DFT results

Compound  Space group  Case  Functional  PBEsol total energy minus that of the lower structure in the attempt's report [meV per atom]
NdPt3  Pm-3m, #221  compare: structure  PBEsol against the same structure relaxed again  70